Q: What does HSE06 give for IrGaTe4 (space group P2/m, No. 10)?
A: The theoretical band-gap energy is 0.0 eV.